First-principles data

Within LAK on r²SCAN geometries, an O atom (bonded to 2 In, 1 Ga and 1 Zn; 2.83 Å from the defect) at an O vacancy holding one H (charge +1; as H on metal; the missing O was bonded to 1 In and 2 Ga; nearest metals Ga at 1.5 Å, Ga at 2.0 Å, In at 2.5 Å, In at 3.2 Å and Ga at 3.6 Å) in amorphous InGaZnO₄ quenched at 3 K/ps (remark: such values missed their lab check; a learned potential made the glass; includes a lasting rearrangement of the glass; the sign means little, as η is near 1) is found to have a ¹⁷O quadrupolar coupling constant C_Q of 2.31 MHz.